{"compound": "amorphous 2:1:1 indium-gallium-zinc oxide", "system": "hydroxyl's O at interstitial H (charge -1; with two electrons trapped on metals)", "method": "r2SCAN", "remark": "such values missed their lab check; a learned potential made the glass; most sites may ionize in a larger cell; some sites aren't minima in HSE06; most sites include a lasting rearrangement of the glass; most sites are probably less stable than at charge +1", "¹⁷O NQCC magnitude abs(C_Q), averaged over the 4 sites where it is bonded to 1 In, 1 Ga and 1 Zn [MHz]": 5.65, "¹⁷O NMR quadrupolar coupling magnitude abs(C_Q), averaged over the 4 sites with 1 O–In and 2 O–Zn bonds each [MHz]": 4.53}
{"compound": "nickel", "space_group": "Fm-3m", "system": "freestanding 1.84 nm thick membrane with (110) surface orientation, made, conduction along [001] at 300 K, 15 atomic planes thick", "method": "r2SCAN on rescaled PBEsol geometries", "remark": "not checked against measurements", "ballistic conductance per width G/W at -0.2 eV relative to the Fermi level [G₀/nm]": 29.1, "ballistic conductance per width G/W at -0.1 eV relative to the Fermi level [G₀/nm]": 30.2, "ballistic conductance per width G/W at +0.1 eV relative to the Fermi level [G₀/nm]": 30.2, "ballistic conductance per width G/W at +0.2 eV relative to the Fermi level [G₀/nm]": 29.9}
{"compound": "amorphous InZnO_x (In/Zn = 1/5)", "system": "Zn atom (bonded to 4 O at 1.96 to 2.06 Å) (the higher in coupling of 2 such), defect-free, melt-quenched sample 4", "method": "HSE06 on r2SCAN geometries", "remark": "such values missed their lab check; a learned potential made the glass", "C_Q (e²qQ/h) of ⁶⁷Zn [MHz]": 47.1}
{"compound": "divanadium nitride", "space_group": "P-31m", "system": "vacancy-mediated migration of gallium, substitutional on the V site, paired with a V vacancy, chemical potentials limited by the elemental phases or spontaneous vacancy formation, competing compounds neglected", "method": "optB86b-vdW on r2SCAN geometries", "remark": "the same calculation in r2SCAN missed its lab check; diffusion in real samples may be far faster", "activation energy for diffusion including vacancy formation in the vanadium-rich limit [eV]": 5.24, "activation energy for diffusion including vacancy formation in the nitrogen-rich limit [eV]": 3.59}
{"compound": "H2F3⁻-induced splitting of the Si–N bond of the water-solvated silicon nitride cluster Si(NH2)2(OH)-NH2", "system": "associative pathway, second alternative to the lowest one located, 3 additional explicit waters, etchant concentration 1 mol/L", "method": "ωB97M-V/SMD//B3LYP-D4", "remark": "this method missed its lab check; ωB97M-V's Si-N barriers are far below those from measured etch rates", "Gibbs free energy of activation ΔG‡ at 25 °C for the greatest climb from the reactants or any previously reached minimum [kJ/mol]": 33.5}
{"compound": "vapor-phase ligand metathesis of RuHCl(CO)3 with SiH4 giving RuH2(CO)3 and SiH3Cl", "method": "CCSD(T)//ωB97X-D3(BJ)", "remark": "not checked against measurements", "molar reaction enthalpy Δ_rH at T = 298 K [kJ/mol]": 10.7}
{"compound": "gallium aluminum phosphide GaAl3P4", "space_group": "P-43m", "system": "sodium incorporated on the aluminum sublattice (Na_Al), alloy with ordered site occupancies", "method": "r2SCAN", "net atomic charge of Na from Bader analysis, defect charge state +1 [e]": 0.79, "net atomic charge of Na from Bader analysis, defect charge state 0 [e]": 0.79, "net atomic charge of Na from Bader analysis, defect charge state -2 [e]": 0.78}
{"compound": "dissociation of adsorbed CH3OH to adsorbed CH3O and H on Sc/Si-terminated ScSi(010) (unit cell with c < a < b)", "method": "r2SCAN+rVV10//rev-vdW-DF2", "remark": "not checked against measurements", "reaction energy E_rxn, non-interacting separate adsorbates [eV]": -1.33}
{"compound": "aluminum", "space_group": "Fm-3m", "system": "random substitution of aluminum by sulfur, c = 12.0/100 per lattice site, no phonons, direction-averaged", "method": "r2SCAN + Kubo-Greenwood on PBEsol geometries", "remark": "the lattice partly rebuilt itself on relaxing; a cell changed shape, which a film might not allow", "residual electrical resistivity [uOhm cm]": 54.1, "residual electrical resistivity normalized by defect concentration [μΩ cm per % of sites]": 4.5}
{"compound": "a-Ga2O3", "system": "O atom (bonded to 3 Ga; 2.66 Å from the defect) at an O vacancy with one H 2.4 Å away (charge -1; as H on metal; the missing O was bonded to 4 Ga; the metals nearest to the vacant site are Ga at 1.2 Å, Ga at 1.5 Å, Ga at 3.2 Å, Ga at 3.4 Å and Ga at 3.4 Å)", "method": "r2SCAN", "remark": "such values missed their lab check; a learned potential made the glass; metals trap two of the electrons", "NQCC C_Q for ¹⁷O [MHz]": 6.20, "quadrupolar asymmetry parameter η_Q": 0.19}
{"compound": "amorphous 3:1:1 indium-gallium-zinc oxide", "system": "Zn atom (bonded to 6 O; 3.75 Å from the defect) at interstitial H (charge -1; as H on metal; nearest metals Zn at 1.7 Å, In at 1.8 Å, Zn at 2.8 Å, Ga at 3.1 Å and In at 3.2 Å)", "method": "r2SCAN", "remark": "such values missed their lab check; a learned potential made the glass; usually not the lowest form at this charge", "C_Q (e²qQ/h) of ⁶⁷Zn [MHz]": -15.7, "quadrupolar asymmetry parameter η_Q": 0.85}
{"compound": "baddeleyite-type hafnium oxide", "system": "beryllium incorporated on the hafnium sublattice (Be_Hf), charge 0, atom: Be with 3 O at 1.54 to 1.62 Å and 1 Hf at 2.78 Å, part of the defect", "method": "HSE06 ΔSCF on r2SCAN geometries", "remark": "such values missed their lab check, which had only other elements; metastable, as the same atoms form a lower defect", "Be 1s XPS chemical shift vs. Be on the Hf site (q = -2) [eV]": 0.90}
{"compound": "O vacancy near an interface of the HfO2/SiO2/Si(001) stack", "system": "4.6 Å deep in a-HfO2, measured from interface 3, the 2nd SiO2/HfO2 interface, 3-fold Hf-coordinated site", "method": "HSE06", "remark": "one site in one model; includes a wider rearrangement of the stack; not converged with the cell's size; a lower structure may be missing; this method missed its lab check; includes rebonding", "mass-weighted atomic displacement on charge capture or emission, ΔQ (+2/0) [amu^½ Å]": 39.6}
{"compound": "Ge(111) with a full layer of Cl, one on each top Ge atom", "system": "etch step (*Ge)GeCl3 + *Ge-Cl → *Ge-*Ge + GeCl4(g), where the two that stay were already bonded before the step (GeCl4 leaving, with a neighbour's Cl; once the site has reacted with 2 HCl), lateral cell area of 1.25 nm²", "method": "r2SCAN+rVV10", "remark": "includes the strain of a crowded layer; its electronic state is in doubt", "ΔE_ZPE for the activation barrier [eV]": -0.04}
{"compound": "Al0.25Ga0.75N coherently grown on (0001)-oriented GaN", "system": "N atom (bonded to 1 H at 1.01 Å and 3 Ga at 1.95 Å; bonded to the added H; 6.3 Å into the Al0.25Ga0.75N from the interface at the Ga face (0001) of GaN) at interstitial H (charge +1; 5.3 Å into the Al0.25Ga0.75N from the interface at the Ga face (0001) of GaN) in a stack", "method": "PBEsol ΔSCF on HSE06 geometries", "remark": "atoms' shifts narrowly missed their lab check; one small model of the interface; the alloy is an ordered stand-in", "N 1s core-level shift relative to the same atom in the defect-free structure [eV]": 1.13, "initial-state contribution to the N 1s core-level shift relative to the same atom without the defect [eV]": 0.85, "N 1s ΔBE, final-state part (with defect minus without, same atom) [eV]": 0.28}
{"compound": "Cl GB diffusion in bcc W (along the Σ3(112)[1-10] STGB)", "method": "PBEsol", "remark": "the same calculation in r2SCAN missed its lab check", "energy of substitutional Cl above the most favourable Cl configuration there [eV]": 0.00, "relative energy of the substitutional Cl–vacancy pair on W sites, referenced to the most stable Cl state there [eV]": 1.67}